First-principles data

crystal	space group	case	functional	remark	result
cobalt	Fm-3m, no. 225	under uniaxial tension along [100], all other stress components relaxed	DFT (PBEsol)	past the first instability in PBEsol	transverse strain (perpendicular to the load and to [010], at 45% tensile strain) -7.1 %; transverse strain (perpendicular to the load and to [010], at 47.5% tensile strain) -7.3 %
CuPd	Pm-3m	in tension along [100], other stresses relaxed	DFT (r2SCAN)	-	transverse strain (perpendicular to the load and to [010], at 1% tensile strain) -0.4 %; transverse strain (perpendicular to the load and to [010], at 2.5% tensile strain) -1.1 %
titanium trialuminide	I4/mmm, no. 139	D0₂₂, uniaxial tension along [001], other stresses relaxed	DFT (r2SCAN)	-	transverse strain (along [100], at 1% tensile strain) -0.2 %; transverse strain (along [100], at 2.5% tensile strain) -0.4 %; transverse strain (along [100], at 5% tensile strain) -0.6 %; transverse strain (along [100], at 7.5% tensile strain) -0.8 %; transverse strain (along [100], at 10% tensile strain) -1.0 %; transverse strain (along [100], at 12.5% tensile strain) -1.2 %
copper	Fm-3m, no. 225	ordered alloy with Ag substituting for 1 of 16 Cu atoms, neutral Cu15Ag cell with Im-3m symmetry, [110] tension, lateral contraction and shears free to relax	DFT (r2SCAN)	-	transverse strain (perpendicular to the load and to [001], at 8.8% tensile strain) 2.0 %; transverse strain (perpendicular to the load and to [001], at 10% tensile strain) 2.6 %
Mo	Im-3m	ordered alloy with Al on 1 of 16 Mo sites, neutral Mo15Al cell of symmetry Pm-3m, in tension along [100], other stresses relaxed	DFT (r2SCAN)	-	transverse strain (along [010], at 1% tensile strain) -0.3 %; transverse strain (along [010], at 2.5% tensile strain) -0.7 %; transverse strain (along [010], at 5% tensile strain) -1.3 %; transverse strain (along [010], at 7.5% tensile strain) -2.0 %; transverse strain (along [010], at 10% tensile strain) -2.7 %; transverse strain (along [010], at 12.5% tensile strain) -3.5 %
zinc oxide	P6_3mc, no. 186	hexagonal wurtzite, hydrostatic pressure held at 8 GPa, stretched along [0001], other stresses kept at their hydrostatic values, stress and strain zeroed after pressurization	DFT (r2SCAN)	-	transverse strain (along [2-1-10], at 15% tensile strain) -4.9 %; transverse strain (along [2-1-10], at 17.5% tensile strain) -5.5 %; transverse strain (along [2-1-10], at 20% tensile strain) -5.8 %; transverse strain (along [2-1-10], at 22.5% tensile strain) -5.7 %; transverse strain (along [2-1-10], at 23.8% tensile strain) -5.4 %; transverse strain (along [2-1-10], at 25% tensile strain) -3.8 %
tungsten carbide	P-6m2, no. 187	WC structure, uniaxial tensile stress along [0001] superimposed on a constant 8 GPa hydrostatic pressure, stress and strain measured from the pressurized state	DFT (r2SCAN)	past the first instability in r2SCAN	transverse strain (along [2-1-10], at 15% tensile strain) -2.3 %; transverse strain (along [2-1-10], at 17.5% tensile strain) -2.6 %; transverse strain (along [2-1-10], at 20% tensile strain) -2.9 %; transverse strain (along [2-1-10], at 22.5% tensile strain) -3.4 %; transverse strain (along [2-1-10], at 25% tensile strain) -3.8 %; transverse strain (along [2-1-10], at 27.5% tensile strain) -4.2 %
disilicon dinitride oxide	Cmc2_1, no. 36	sinoite structure, axes c < b < a, uniaxial tension along [001], other stresses relaxed	DFT (r2SCAN)	-	transverse strain (along [100], at 15% tensile strain) -3.3 %; transverse strain (along [100], at 17.5% tensile strain) -4.3 %; transverse strain (along [100], at 20% tensile strain) -5.0 %; transverse strain (along [100], at 22.5% tensile strain) -6.1 %; transverse strain (along [100], at 25% tensile strain) -6.7 %
cobalt aluminide	Pm-3m, no. 221	relaxed [111] tensile loading at a fixed hydrostatic pressure of −2 GPa, stress and strain measured from equilibrium at that pressure	DFT (r2SCAN)	run without spin, though a magnetic state lies lower at the highest stress	transverse strain (along [1-10], at 1% tensile strain) -0.2 %; transverse strain (along [1-10], at 2.5% tensile strain) -0.4 %; transverse strain (along [1-10], at 5% tensile strain) -0.9 %; transverse strain (along [1-10], at 7.5% tensile strain) -1.3 %; transverse strain (along [1-10], at 10% tensile strain) -1.7 %; transverse strain (along [1-10], at 12.5% tensile strain) -2.2 %
scandium trialuminide	Pm-3m, no. 221	L12 phase, under P = −2 GPa, tensile loading along [100], remaining stress components relaxed, stress and strain referred to the hydrostatic state	DFT (r2SCAN)	past the first instability in r2SCAN	transverse strain (along [010], at 12.5% tensile strain) -1.6 %; transverse strain (along [010], at 15% tensile strain) -1.9 %; transverse strain (along [010], at 17.5% tensile strain) -2.2 %; transverse strain (along [010], at 20% tensile strain) -2.4 %; transverse strain (along [010], at 22.5% tensile strain) -2.5 %; transverse strain (along [010], at 25% tensile strain) -2.7 %
Ru	P63/mmc	ordered alloy with Pb on 1 of 16 Ru sites, neutral Ru15Pb cell of symmetry P-6m2, in tension along [0001], other stresses relaxed	DFT (r2SCAN)	run without spin, though a magnetic state lies lower at the highest stress	transverse strain (along [2-1-10], at 1% tensile strain) -0.3 %; transverse strain (along [2-1-10], at 2.5% tensile strain) -0.6 %; transverse strain (along [2-1-10], at 5% tensile strain) -1.1 %; transverse strain (along [2-1-10], at 7.5% tensile strain) -1.5 %; transverse strain (along [2-1-10], at 8.8% tensile strain) -1.8 %; transverse strain (along [2-1-10], at 10% tensile strain) -2.0 %
germanium	Fd-3m, no. 227	ordered alloy with Se substituting for 1 of 16 Ge atoms, charge-neutral Ge15Se cell with F-43m symmetry, under [111] uniaxial tensile stress, remaining stresses zero	DFT (r2SCAN)	-	transverse strain (along [1-10], at 1% tensile strain) -0.3 %; transverse strain (along [1-10], at 2.5% tensile strain) -0.6 %; transverse strain (along [1-10], at 5% tensile strain) -1.1 %; transverse strain (along [1-10], at 7.5% tensile strain) -1.6 %; transverse strain (along [1-10], at 10% tensile strain) -1.9 %; transverse strain (along [1-10], at 12.5% tensile strain) -2.1 %
niobium trialuminide	I4/mmm, no. 139	D0₂₂, uniaxial tension along [100], other stresses relaxed	DFT (r2SCAN)	past the first instability in r2SCAN	transverse strain (perpendicular to the load and to [010], at 15% tensile strain) 0.0 %; transverse strain (perpendicular to the load and to [010], at 15.7% tensile strain) 0.2 %; transverse strain (perpendicular to the load and to [010], at 16.2% tensile strain) 0.4 %; transverse strain (perpendicular to the load and to [010], at 16.9% tensile strain) 0.7 %; transverse strain (perpendicular to the load and to [010], at 17.5% tensile strain) 1.5 %
cadmium selenide	P6_3mc, no. 186	wurtzite, uniaxial tension along [2-1-10], all other stress components relaxed	DFT (r2SCAN)	-	transverse strain (perpendicular to the load and to [0001], at 15% tensile strain) -9.0 %; transverse strain (perpendicular to the load and to [0001], at 17.5% tensile strain) -10.9 %; transverse strain (perpendicular to the load and to [0001], at 20% tensile strain) -13.0 %; transverse strain (perpendicular to the load and to [0001], at 21.4% tensile strain) -14.5 %; transverse strain (perpendicular to the load and to [0001], at 22% tensile strain) -15.1 %; transverse strain (perpendicular to the load and to [0001], at 22.5% tensile strain) -15.7 %
tin dioxide	P4_2/mnm, no. 136	rutile structure, uniaxial tensile stress along [001]	DFT (r2SCAN)	-	transverse strain (along [100], at 15% tensile strain) -4.6 %; transverse strain (along [100], at 17.5% tensile strain) -5.2 %; transverse strain (along [100], at 20% tensile strain) -5.8 %
gallium oxide	R-3c, no. 167	corundum structure, uniaxial tension along [0001], all other stress components relaxed	DFT (r2SCAN)	past the first instability in r2SCAN	transverse strain (perpendicular to the load and to [2-1-10], at 12.5% tensile strain) -2.3 %; transverse strain (perpendicular to the load and to [2-1-10], at 15% tensile strain) -2.6 %; transverse strain (perpendicular to the load and to [2-1-10], at 17.5% tensile strain) -2.8 %; transverse strain (perpendicular to the load and to [2-1-10], at 20% tensile strain) -2.6 %; transverse strain (perpendicular to the load and to [2-1-10], at 21.2% tensile strain) -2.6 %; transverse strain (perpendicular to the load and to [2-1-10], at 22.5% tensile strain) -2.1 %